Compound	Space group	Case	Functional	Remark	Result
clean (100) surface of germanium with p(2×2) ordering of buckled dimers	-	C atom (bonded to H, 2 C and Hf; one of 5 alike) of intact adsorbed HfCp(NMe2)3, surface coverage 0.78 nm⁻²	r²SCAN on r²SCAN+rVV10 geometries	partly dissociated, with a bond stretched by over 18%; less sure, as electrons probably drifted into a level that the hole pulls down	q_Bader(C) with the core hole (hole charge included) -1.30 e; ΔN_Bader of the adsorbate (core-hole state minus ground state, overestimates charge transfer) 0.34
amorphous In-Ga oxide (In:Ga = 3:1)	-	In atom (bonded to 6 O at 2.05 to 2.45 Å), defect-free, quenched sample 7	r²SCAN with semicore states	such values missed their lab check, which had only other elements; a learned potential made the glass	¹¹⁵In nuclear quadrupole coupling constant (C_Q) -256 MHz
silicon carbide (SiC)	F-43m	tantalum on the silicon sublattice at the Si-core 30° Shockley partial dislocation, Burgers vector 1/6⟨112⟩, line along ⟨110⟩, glide plane (111), core structure: glide set, with its core atoms paired along the line, one defect per 12.3 Å of line	HSE06 on r²SCAN geometries	the same calculation in r2SCAN missed its lab check in Si	binding energy to the dislocation (positive = attractive) at a Fermi level 0.77 eV above the VBM 0.72 eV; binding energy to the dislocation (positive = attractive) at a Fermi level 2.23 eV above the VBM 0.76 eV
α-cristobalite SiO2(101) with a single-silanol density of 4.9 nm⁻²	-	band of the umbrella of CH3 bonded to C (2 modes per cell) at the reacting site after the step O-H* + Hf(MeCp)2Me(OMe) → O-Hf(MeCp)2Me* + MeOH, 1.6 nm² per periodic cell	DFT (PBEsol)	such values missed their lab check in r2SCAN+rVV10; the product may have lower forms	harmonic band position averaged over modes with intensities as weights 1344 cm^-1